DFT results

amorphous In-Ga-Zn oxide (In:Ga:Zn = 2:1:1), In atom (with a share of the trapped electrons; neighbours O at 2.11, 2.20, 2.28 and 2.28 Å; nearest metal In at 2.91 Å; 2.24 Å from the defect) at an O vacancy (charge 0; the missing O was bonded to 4 In; nearest metals In at 1.9 Å, In at 2.2 Å, In at 2.6 Å, In at 2.7 Å and Zn at 3.2 Å) / HSE06 on r2SCAN geometries (remark: such values missed their lab check, which had only other elements; a learned potential made the glass) / ¹¹⁵In nuclear quadrupole coupling constant (C_Q): -207 MHz / electric field gradient asymmetry parameter: 0.35
clean Co(0001) surface, surface Co atom (bonded to 9 Co, and to Ru of the adsorbate; 0.1 Å below the adsorbate-free surface's top heavy atom) beside the adsorbed product of the step Ru(dmbd)(CO)3 → Ru(dmbd)(CO)2* + CO* (dmbd = 2,3-dimethylbutadiene), coverage 1.19 per nm² / PBEsol ΔSCF on r2SCAN+rVV10 geometries (remark: its lab check passed, but had no case like this; the product may have lower forms; about the mean of a spin-split line) / Co 2p3/2 CLS relative to the substrate component: -0.05 eV